BEEF-vdW predicts that a neutral Ru vacancy defect (site 2 of 7) in Nb2 Ru7 Ta2 Ti3 (space group #6) (vs. pure elements, 28 atoms/cell) (remark: doubtful: it includes the strain energy of another functional's geometry) has a formation energy of 2.0 eV.

SCAN+rVV10 predicts that a neutral Ag vacancy defect (11-fold site) in Ag5 F8 In1 (space group #82) (vs. pure elements, 28 atoms/cell) (remark: doubtful: it includes the strain energy of another functional's geometry) has a formation energy of 0.9 eV.